harmonic transition-state theory on rev-vdW-DF2 run on the reaction AlBrI* → AlBr* + I* on Al-terminated D023-ZrAl3(110) (remark: this method missed its lab check on barriers) finished: log10 of the forward rate constant in s⁻¹ (200 °C) = 10.9, log10 of the forward rate constant in s⁻¹ (300 °C) = 11.2, log10 of the forward rate constant in s⁻¹ (400 °C) = 11.4, log10 of the backward rate constant in s⁻¹ (300 °C, per site at unit coverages) = 11.6
harmonic transition-state theory on optB88-vdW//rev-vdW-DF2 run on decomposition of SiH2I2* to SiHI2* + H* over Ni/Si-terminated NiSi(111) in the presence of coadsorbed PF3 (2.6 nm⁻²), cell cross-section 1.16 nm^2 (remark: the same calculation in rev-vdW-DF2 missed its lab check on clean surfaces' barriers; it may split as it lands; the barrier may be too high, as the path starts above the reactants' lowest state; the layer rearranges into a higher form than its reference, and a lower one may exist) finished: log10 of the forward rate constant in s⁻¹ (200 °C) = 5.9, log10 of the forward rate constant in s⁻¹ (300 °C) = 7.0, log10 of the forward rate constant in s⁻¹ (400 °C) = 7.7
harmonic transition-state theory on r²SCAN+rVV10//rev-vdW-DF2 run on reaction Rh(EtCp)(chd)* + O* → Rh(cyclo[CH2CHCHCHCHCH])(EtCp)* + OH* on Rh(111) precovered with 7.6 O per nm², 1.57 nm² cell, chd: 1,3-cyclohexadiene (remark: the same calculation in rev-vdW-DF2 missed its lab check on clean surfaces' barriers; the energy of spin polarization is rev-vdW-DF2's; the layer rearranges into a lower form than its reference; includes a transfer of charge that depends on the cell, and is probably overstated; the layer has a lower arrangement that the search missed; the search may have missed a lower arrangement of the layer; the slab's lower magnetic state isn't used; may be too fast, as any rise to the separated fragments isn't counted) finished: log10 of the forward rate constant in s⁻¹ (200 °C, per site at unit coverages) = 6.9, log10 of the forward rate constant in s⁻¹ (300 °C, per site at unit coverages) = 7.9, log10 of the forward rate constant in s⁻¹ (400 °C, per site at unit coverages) = 8.6
harmonic transition-state theory on r²SCAN+rVV10//rev-vdW-DF2 run on the reaction Al(Me-amd)(C2H5)* → Al(C2H5)* + Me-amd* on Al-terminated Ni2Al3(10-11), Me-amd: N,N'-dimethylacetamidinate (remark: the same calculation in rev-vdW-DF2 missed its lab check on barriers; DFT didn't follow the whole path) finished: log10 of the forward rate constant in s⁻¹ (200 °C) = 1.9, log10 of the forward rate constant in s⁻¹ (300 °C) = 4.0, log10 of the forward rate constant in s⁻¹ (400 °C) = 5.4, log10 of the backward rate constant in s⁻¹ (300 °C, per site at unit coverages) = 2.1
harmonic transition-state theory on RPBE//rev-vdW-DF2 run on reaction Ru(PhEt)(chd)* + O* → Ru(cyclo[CH2CHCHCHCHCH])(PhEt)* + OH* on Ru(10-15) precovered with 5.9 O per nm², 1.69 nm² cell, PhEt: ethylbenzene, chd: 1,3-cyclohexadiene (remark: a bond is so stretched that an adsorbate may be little more than its pieces; the layer rearranges into a higher form than its reference, and a lower one may exist; the barrier may be far too high, as the path may not begin at the reactant's lowest pose; the search may have missed a lower arrangement of the layer; a lower path, on which other bonds change too, may exist; only an estimate, as no saddle converged; may be too fast, as any rise to the separated fragments isn't counted) finished: log10 of the forward rate constant in s⁻¹ (200 °C, per site at unit coverages) = 1.6, log10 of the forward rate constant in s⁻¹ (300 °C, per site at unit coverages) = 3.7, log10 of the forward rate constant in s⁻¹ (400 °C, per site at unit coverages) = 5.3
harmonic transition-state theory on r²SCAN+rVV10//rev-vdW-DF2 run on the reaction H2O* + I* → HI* + OH* on Al/Cu-terminated η2-CuAl(001) (axes b < c < a) (remark: the same calculation in rev-vdW-DF2 missed its lab check on barriers; a lower minimum lies just before the saddle) finished: log10 of the forward rate constant in s⁻¹ (200 °C, per site at unit coverages) = 2.8, log10 of the forward rate constant in s⁻¹ (300 °C, per site at unit coverages) = 4.8, log10 of the forward rate constant in s⁻¹ (400 °C, per site at unit coverages) = 6.2
harmonic transition-state theory on r²SCAN+rVV10//rev-vdW-DF2 run on reaction HfHCp(NH)* → HfH(NH)* + (Cp)* on Hf/N-terminated HfN(100) (remark: the same calculation in rev-vdW-DF2 missed its lab check on barriers; the saddle has no imaginary mode on a rigid slab; a much lower path may exist; DFT didn't follow the whole path) finished: log10 of the forward rate constant in s⁻¹ (200 °C) = -4.0, log10 of the forward rate constant in s⁻¹ (300 °C) = -1.0, log10 of the forward rate constant in s⁻¹ (400 °C) = 1.1, log10 of the backward rate constant in s⁻¹ (300 °C, per site at unit coverages) = 6.0
harmonic transition-state theory on rev-vdW-DF2 run on *Pt(CH3)2(CO)2 → *Pt(CH2)(CH3)(CO)2 + *H over Pt(111) (remark: this method missed its lab check on barriers) finished: log10 of the forward rate constant in s⁻¹ (200 °C) = 4.7, log10 of the forward rate constant in s⁻¹ (300 °C) = 6.1, log10 of the forward rate constant in s⁻¹ (400 °C) = 7.1, log10 of the reaction probability per collision from the gas (300 °C) = 0.0
harmonic transition-state theory on r²SCAN+rVV10//rev-vdW-DF2 run on splitting of chemisorbed PH3 into adsorbed PH2 and a hydrogen adatom on Al-terminated NiAl(100) (remark: the same calculation in rev-vdW-DF2 missed its lab check on barriers) finished: log10 of the forward rate constant in s⁻¹ (200 °C) = 8.9, log10 of the forward rate constant in s⁻¹ (300 °C) = 9.5, log10 of the forward rate constant in s⁻¹ (400 °C) = 9.9, log10 of the backward rate constant in s⁻¹ (300 °C, per site at unit coverages) = -1.9, log10 of the reaction probability per collision from the gas (300 °C) = 0.0
harmonic transition-state theory on r²SCAN+rVV10//rev-vdW-DF2 run on Al(CH3)3I_ads + Cu_ads → Al(CH3)2I_ads + Cu(CH3)_ads on the θ-CuAl2(101) surface terminated by both Al and Cu (remark: the same calculation in rev-vdW-DF2 missed its lab check on barriers; the saddle is only one stage's, and another may be higher; DFT didn't follow the whole path) finished: log10 of the forward rate constant in s⁻¹ (200 °C, per site at unit coverages) = 6.1, log10 of the forward rate constant in s⁻¹ (300 °C, per site at unit coverages) = 7.1, log10 of the forward rate constant in s⁻¹ (400 °C, per site at unit coverages) = 7.9
harmonic transition-state theory on optB88-vdW//rev-vdW-DF2 run on decomposition of adsorbed Ta((CH3)3CNH2)(NH) to adsorbed Ta(NH) and (CH3)3CNH2 on the nitrogen-terminated (10-11) surface of ε-TaN (remark: the same calculation in rev-vdW-DF2 missed its lab check on barriers) finished: log10 of the forward rate constant in s⁻¹ (200 °C) = 1.4, log10 of the forward rate constant in s⁻¹ (300 °C) = 3.6, log10 of the forward rate constant in s⁻¹ (400 °C) = 5.1, log10 of the backward rate constant in s⁻¹ (300 °C, per site at unit coverages) = 1.5
harmonic transition-state theory on RPBE//rev-vdW-DF2 run on C2H5(ads) → CH3(ads) + CH2(ads) on Mo/Si-terminated t-MoSi2(110) finished: log10 of the forward rate constant in s⁻¹ (200 °C) = -3.3, log10 of the forward rate constant in s⁻¹ (300 °C) = -0.4, log10 of the forward rate constant in s⁻¹ (400 °C) = 1.6, log10 of the backward rate constant in s⁻¹ (300 °C, per site at unit coverages) = 0.6
harmonic transition-state theory on RPBE//rev-vdW-DF2 run on reaction of adsorbed Ir(CH2CHCH2)(CO)3 with adsorbed O to give adsorbed Ir(CH2CHCH2)(CO)2 and adsorbed CO2 on Ir(211) pre-covered with 7.7 O atoms per nm², cell cross-section 1.82 nm^2 (remark: an adsorbed state may be short-lived; it may split as it lands; the barrier may be too high, as the path starts above the reactants' lowest state; a lower path, on which other bonds change too, may exist; may be too fast, as any rise to the separated fragments isn't counted) finished: log10 of the forward rate constant in s⁻¹ (200 °C, per site at unit coverages) = -4.8, log10 of the forward rate constant in s⁻¹ (300 °C, per site at unit coverages) = -1.8, log10 of the forward rate constant in s⁻¹ (400 °C, per site at unit coverages) = 0.2
harmonic transition-state theory on RPBE//rev-vdW-DF2 run on SiFN(CH3)2* dissociation to SiN(CH3)2* + F* on the CoSi2(110) surface exposing both Co and Si (remark: the surface itself rearranges) finished: log10 of the forward rate constant in s⁻¹ (200 °C) = 12.4, log10 of the forward rate constant in s⁻¹ (300 °C) = 12.8, log10 of the forward rate constant in s⁻¹ (400 °C) = 13.1
harmonic transition-state theory on rev-vdW-DF2 run on reaction Mo(acac)3* + O* → Mo(CH3C(O)CC(CH3)O)(acac)2* + OH* on Mo(110) precovered with 6.8 O per nm², 1.75 nm² cell, acac: acetylacetonate (remark: this method missed its lab check on clean surfaces' barriers; close to its periodic image, so may depend on the cell's size; may be too fast, as any rise to the separated fragments isn't counted) finished: log10 of the forward rate constant in s⁻¹ (200 °C, per site at unit coverages) = -7.3, log10 of the forward rate constant in s⁻¹ (300 °C, per site at unit coverages) = -3.5, log10 of the forward rate constant in s⁻¹ (400 °C, per site at unit coverages) = -0.9
harmonic transition-state theory on r²SCAN+rVV10//rev-vdW-DF2 run on the reaction SiH2Cl2* → SiHCl2* + H* on Si-terminated Mo3Si(110) precovered with 3.0 CO per nm², 1.35 nm² cell (remark: the same calculation in rev-vdW-DF2 missed its lab check on clean surfaces' barriers; an adsorbed state may be short-lived; it may split as it lands) finished: log10 of the forward rate constant in s⁻¹ (200 °C) = 11.1, log10 of the forward rate constant in s⁻¹ (300 °C) = 11.5, log10 of the forward rate constant in s⁻¹ (400 °C) = 11.8
harmonic transition-state theory on RPBE//rev-vdW-DF2 run on SiCl2(CH3)2* fragmentation step giving SiCl2CH3* + CH3* on an Ni(111) slab (remark: only an estimate, as no saddle converged; further bonds break past the saddle; the reactant is unbound in this method, so this means little) finished: log10 of the forward rate constant in s⁻¹ (200 °C) = -3.5, log10 of the forward rate constant in s⁻¹ (300 °C) = -0.9, log10 of the forward rate constant in s⁻¹ (400 °C) = 1.0
harmonic transition-state theory on r²SCAN+rVV10//rev-vdW-DF2 run on the reaction Al(Me-amd)(C2H5)* → Al(Me-amd)* + C2H5* on Al/Ru-terminated RuAl(110), Me-amd: N,N'-dimethylacetamidinate (remark: the same calculation in rev-vdW-DF2 missed its lab check on barriers; the slab's lower magnetic state isn't used) finished: log10 of the forward rate constant in s⁻¹ (200 °C) = 11.4, log10 of the forward rate constant in s⁻¹ (300 °C) = 11.7, log10 of the forward rate constant in s⁻¹ (400 °C) = 12.0, log10 of the backward rate constant in s⁻¹ (300 °C, per site at unit coverages) = 8.9
harmonic transition-state theory on optB88-vdW//rev-vdW-DF2 run on bond scission step Rh(CH2CHCH2)(CO)2* → Rh(CH2CHCH)(CO)2* + H* on the Al/Rh-terminated (110) facet of RhAl decorated with Al adatoms at 15.8 nm⁻², cell cross-section 1.01 nm^2 (remark: the same calculation in rev-vdW-DF2 missed its lab check on clean surfaces' barriers; the surface itself rearranges; may be too fast, as any rise to the separated fragments isn't counted) finished: log10 of the forward rate constant in s⁻¹ (200 °C) = -6.8, log10 of the forward rate constant in s⁻¹ (300 °C) = -3.3, log10 of the forward rate constant in s⁻¹ (400 °C) = -0.9, log10 of the reaction probability per collision from the gas (300 °C) = -2.5
harmonic transition-state theory on optB88-vdW//rev-vdW-DF2 run on chlorine loss from adsorbed SiHCl3 (SiHCl3* → SiHCl2* + Cl*) on the Si-terminated C54-TiSi2(111) slab carrying 4.4 preadsorbed CH3CH(CH3)O/nm², cell cross-section 1.36 nm^2 (remark: the same calculation in rev-vdW-DF2 missed its lab check on clean surfaces' barriers; the surface itself rearranges; the layer rearranges into a lower form than its reference; the layer has a lower arrangement that the search missed; counts from the reactant's rearranged layer; the search may have missed a lower arrangement of the layer; the barrier may be too low, as DFT didn't follow the whole path; a lower path may have been missed) finished: log10 of the forward rate constant in s⁻¹ (200 °C) = -4.1, log10 of the forward rate constant in s⁻¹ (300 °C) = -1.1, log10 of the forward rate constant in s⁻¹ (400 °C) = 1.0
harmonic transition-state theory on r²SCAN+rVV10//rev-vdW-DF2 run on Ir(CO)* → Ir* + CO* on the Si-terminated IrSi(011) surface (b < a < c setting) with 15.3 Si nm⁻² preadsorbed, cell cross-section 1.57 nm^2 (remark: the same calculation in rev-vdW-DF2 missed its lab check on clean surfaces' barriers; the surface itself rearranges; the layer rearranges into a lower form than its reference; an adsorbed state may be short-lived; the barrier may be far too high, as the path may not begin at the reactant's lowest pose; the layer is metastable; only an estimate, as no saddle converged) finished: log10 of the forward rate constant in s⁻¹ (200 °C) = 6.6, log10 of the forward rate constant in s⁻¹ (300 °C) = 7.7, log10 of the forward rate constant in s⁻¹ (400 °C) = 8.4
harmonic transition-state theory on rev-vdW-DF2 run on the reaction Si3H8* → SiH3SiH2SiH2* + H* on Si-terminated tetragonal WSi2(112) precovered with 14.5 Si per nm², 1.24 nm² cell (remark: this method missed its lab check on clean surfaces' barriers; the surface itself rearranges; the layer rearranges into a lower form than its reference; an adsorbed state may be short-lived; the barrier may be far too high, as the path may not begin at the reactant's lowest pose; the search may have missed a lower arrangement of the layer) finished: log10 of the forward rate constant in s⁻¹ (200 °C) = 5.3, log10 of the forward rate constant in s⁻¹ (300 °C) = 6.4, log10 of the forward rate constant in s⁻¹ (400 °C) = 7.1
harmonic transition-state theory on rev-vdW-DF2 run on dissociation of adsorbed SiFCH3 to adsorbed CH3 and SiF on Si-terminated HfSi(210) (lattice constants b < c < a) (remark: this method missed its lab check on barriers) finished: log10 of the forward rate constant in s⁻¹ (200 °C) = -0.8, log10 of the forward rate constant in s⁻¹ (300 °C) = 1.6, log10 of the forward rate constant in s⁻¹ (400 °C) = 3.4, log10 of the backward rate constant in s⁻¹ (300 °C, per site at unit coverages) = 9.7
harmonic transition-state theory on optB88-vdW//rev-vdW-DF2 run on AlCl3* → AlCl2* + Cl* on Al/Co-terminated CoAl(110) with 6.6 Cl per nm² already adsorbed, cell cross-section 0.91 nm^2 (remark: the same calculation in rev-vdW-DF2 missed its lab check on clean surfaces' barriers; the layer rearranges into a higher form than its reference, and a lower one may exist; an adsorbed state may be short-lived; the saddle has no imaginary mode on a rigid slab; may be too fast, as any rise to the separated fragments isn't counted) finished: log10 of the forward rate constant in s⁻¹ (200 °C) = 5.1, log10 of the forward rate constant in s⁻¹ (300 °C) = 6.4, log10 of the forward rate constant in s⁻¹ (400 °C) = 7.3